* Ni4HfCaSi4 (space group P4/mmm, tetragonal): DFT-r2SCAN principal EFG component Vzz at the Ca site -0.44 ×10²¹ V/m², EFG asymmetry parameter η at the Ca site 0.00, magnitude of e²qQ/h at the Ca site 0.430 MHz, highest pure quadrupole resonance frequency of calcium 0.092 MHz, principal EFG component Vzz at the Hf site -3.14 ×10²¹ V/m², EFG asymmetry parameter η at the Hf site 0.00
* CdYb2Sb2 (space group Cmc21, orthorhombic): r2SCAN+rVV10 principal EFG component Vzz at the Cd site 5.23 ×10²¹ V/m², EFG asymmetry parameter η at the Cd site 0.40
* In5Rh6Zr (space group Cmmm, orthorhombic): DFT-r2SCAN principal EFG component Vzz at the Zr site -0.33 ×10²¹ V/m², EFG asymmetry parameter η at the Zr site 0.86, magnitude of e²qQ/h at the Zr site 1.39 MHz, highest pure quadrupole resonance frequency of zirconium 0.375 MHz
* CaTl3Rb3Cl8 (space group R-3m, rhombohedral): r2SCAN+rVV10 principal EFG component Vzz at the Ca site 0.067 ×10²¹ V/m², EFG asymmetry parameter η at the Ca site 0.00, magnitude of e²qQ/h at the Ca site 0.066 MHz, highest pure quadrupole resonance frequency of calcium 0.014 MHz
* VSn2F6 (space group C2/c, monoclinic): r2SCAN+U principal EFG component Vzz at the Sn site -21.9 ×10²¹ V/m², EFG asymmetry parameter η at the Sn site 0.28, principal EFG component Vzz at the V site -1.54 ×10²¹ V/m², EFG asymmetry parameter η at the V site 0.09, magnitude of e²qQ/h at the V site 1.93 MHz, highest pure quadrupole resonance frequency of vanadium 0.414 MHz
* AlZrRh2 (space group P4/mmm, tetragonal): DFT-r2SCAN principal EFG component Vzz at the Rh site -1.74 ×10²¹ V/m², EFG asymmetry parameter η at the Rh site 0.00, principal EFG component Vzz at the Zr site -3.64 ×10²¹ V/m², EFG asymmetry parameter η at the Zr site 0.00, magnitude of e²qQ/h at the Zr site 15.5 MHz, highest pure quadrupole resonance frequency of zirconium 4.65 MHz
* Ga2PtTi2 (space group P4/mbm, tetragonal): DFT-r2SCAN principal EFG component Vzz at the Ti site -3.08 ×10²¹ V/m², EFG asymmetry parameter η at the Ti site 0.13, magnitude of e²qQ/h at the Ti site 18.4 MHz, highest pure quadrupole resonance frequency of titanium 3.94 MHz, principal EFG component Vzz at the Ga site 3.08 ×10²¹ V/m², EFG asymmetry parameter η at the Ga site 0.37
* Ga2PtSc3 (space group P4/mmm, tetragonal): DFT-r2SCAN principal EFG component Vzz at the Ga site 0.51 ×10²¹ V/m², EFG asymmetry parameter η at the Ga site 0.00, magnitude of e²qQ/h at the Ga site 2.13 MHz, highest pure quadrupole resonance frequency of gallium 1.06 MHz
* TiZrCSe (space group P-6m2, hexagonal): DFT-r2SCAN principal EFG component Vzz at the Zr site 2.05 ×10²¹ V/m², EFG asymmetry parameter η at the Zr site 0.00, magnitude of e²qQ/h at the Zr site 8.74 MHz, highest pure quadrupole resonance frequency of zirconium 2.62 MHz, principal EFG component Vzz at the Ti site 0.72 ×10²¹ V/m², EFG asymmetry parameter η at the Ti site 0.00
* Pt8FeMn2 (space group C2/m, monoclinic): DFT-r2SCAN principal EFG component Vzz at the Mn site -1.68 ×10²¹ V/m², EFG asymmetry parameter η at the Mn site 0.11, magnitude of e²qQ/h at the Mn site 13.4 MHz, highest pure quadrupole resonance frequency of manganese 4.01 MHz, principal EFG component Vzz at the Fe site -2.07 ×10²¹ V/m², EFG asymmetry parameter η at the Fe site 0.03
* Ir3CoBa2O12 (space group C2/m, monoclinic): r2SCAN+U principal EFG component Vzz at the Ba site -0.65 ×10²¹ V/m², EFG asymmetry parameter η at the Ba site 0.29, magnitude of e²qQ/h at the Ba site 3.70 MHz, highest pure quadrupole resonance frequency of barium 1.88 MHz, principal EFG component Vzz at the Co site 12.9 ×10²¹ V/m², EFG asymmetry parameter η at the Co site 0.90
* GaInCu2Pd2Hf2 (space group P-4m2, tetragonal): DFT-r2SCAN principal EFG component Vzz at the Pd site 1.70 ×10²¹ V/m², EFG asymmetry parameter η at the Pd site 0.71, magnitude of e²qQ/h at the Pd site 27.1 MHz, highest pure quadrupole resonance frequency of palladium 7.52 MHz, principal EFG component Vzz at the Cu site 0.54 ×10²¹ V/m², EFG asymmetry parameter η at the Cu site 0.76
* La2Cu2Ga (space group Cmmm): DFT-r2SCAN principal EFG component Vzz at the La site 7.71 ×10²¹ V/m², EFG asymmetry parameter η at the La site 0.73, magnitude of e²qQ/h at the La site 38.4 MHz, highest pure quadrupole resonance frequency of lanthanum 7.77 MHz, principal EFG component Vzz at the Cu site 6.60 ×10²¹ V/m², EFG asymmetry parameter η at the Cu site 0.04
* SnIn7Ba2 (space group P-4m2, tetragonal): DFT-r2SCAN principal EFG component Vzz at the Ba site 1.93 ×10²¹ V/m², EFG asymmetry parameter η at the Ba site 0.43, magnitude of e²qQ/h at the Ba site 11.0 MHz, highest pure quadrupole resonance frequency of barium 5.66 MHz, principal EFG component Vzz at the Sn site -14.0 ×10²¹ V/m², EFG asymmetry parameter η at the Sn site 0.00
* InCuCeS3 (space group Cmcm, orthorhombic): DFT-r2SCAN principal EFG component Vzz at the Cu site -0.64 ×10²¹ V/m², EFG asymmetry parameter η at the Cu site 0.36, magnitude of e²qQ/h at the Cu site 3.40 MHz, highest pure quadrupole resonance frequency of copper 1.74 MHz, principal EFG component Vzz at the In site 1.81 ×10²¹ V/m², EFG asymmetry parameter η at the In site 0.07
* CrBiRbCl6 (space group C2, monoclinic): r2SCAN+U+rVV10 principal EFG component Vzz at the Rb site -1.33 ×10²¹ V/m², EFG asymmetry parameter η at the Rb site 0.24, magnitude of e²qQ/h at the Rb site 4.31 MHz, highest pure quadrupole resonance frequency of rubidium 2.17 MHz, principal EFG component Vzz at the Bi site 10.9 ×10²¹ V/m², EFG asymmetry parameter η at the Bi site 0.38